First-principles data

TiRu2P3 [P21/m] by r2SCAN+rVV10 -> ΔE_f -0.79 eV atom⁻¹
Bi4Se5 [R-3m] by r2SCAN+rVV10 -> ΔE_f -0.40 eV atom⁻¹
Ba3Zn3N4 [C2/m] by r2SCAN -> ΔE_f -0.38 eV atom⁻¹
Sc4Co3NiIn2 [Amm2] by r2SCAN -> ΔE_f -0.35 eV atom⁻¹
MoMnIr6 [P-6m2] by r2SCAN -> ΔE_f -0.30 eV atom⁻¹
Sn2SiS4 [P-1], NSP calculation by r2SCAN+rVV10 -> ΔE_f -0.60 eV atom⁻¹
YTaF8 [P21] by HSE06+D3 -> ΔE_f -3.70 eV atom⁻¹
Pd7In5 [Immm] by r2SCAN -> ΔE_f -0.55 eV atom⁻¹
Ca10Cr6BO26 [P-1] by r2SCAN -> ΔE_f -2.73 eV atom⁻¹
CuMgMo2N3 [P2/m] by r2SCAN -> ΔE_f -0.70 eV atom⁻¹
MnAl2B6 [R-3m] by r2SCAN -> ΔE_f -0.12 eV atom⁻¹
Ti6IrCu [I4/mmm] by r2SCAN -> ΔE_f -0.28 eV atom⁻¹
tantalum dinitride [C2/m] by r2SCAN -> ΔE_f -0.96 eV atom⁻¹
ScVAsSe2 [P21/m] by r2SCAN+rVV10 -> ΔE_f -1.28 eV atom⁻¹
Sr3BiO5 [P1] by r2SCAN -> ΔE_f -2.35 eV atom⁻¹
Zr4CoPd4Sn4 [P-43m] by r2SCAN+rVV10 -> ΔE_f -0.74 eV atom⁻¹
GdZn3O4 [P3] by r2SCAN -> ΔE_f -2.10 eV atom⁻¹
Y4Rh6PtGe6 [Im-3m] by r2SCAN -> ΔE_f -1.01 eV atom⁻¹
Y2ScZrO5N [P21] by r2SCAN -> ΔE_f -3.44 eV atom⁻¹
LiNiPd2 [P4/mmm] by r2SCAN -> ΔE_f -0.17 eV atom⁻¹
Sr2B [P2/m] by r2SCAN -> ΔE_f -0.16 eV atom⁻¹
LaAuSb2 [P4/nmm] by r2SCAN+rVV10 -> ΔE_f -0.87 eV atom⁻¹
Y2Cu5Bi [Pmm2] by r2SCAN -> ΔE_f -0.35 eV atom⁻¹
Ag2AlF6 [Pnnn] by r2SCAN -> ΔE_f -2.38 eV atom⁻¹
InAlSe2S [P3m1] by r2SCAN+rVV10 -> ΔE_f -0.85 eV atom⁻¹
Ga3TiO6 [P21/m] by r2SCAN+U -> ΔE_f -2.42 eV atom⁻¹
PaCo2 [I41/amd] by r2SCAN -> ΔE_f -0.01 eV atom⁻¹
Sc2SnO5 [P-1], NSP calculation by r2SCAN -> ΔE_f -3.02 eV atom⁻¹
Y2C3Sb [C2/m] by r2SCAN+rVV10 -> ΔE_f -0.42 eV atom⁻¹
Ba3Nb2O7 [I4/mmm] by r2SCAN -> ΔE_f -3.07 eV atom⁻¹
Zn3InSi [P-1] by r2SCAN -> ΔE_f 0.05 eV atom⁻¹
Sn2NbSiS6 [P1] by r2SCAN+rVV10 -> ΔE_f -0.77 eV atom⁻¹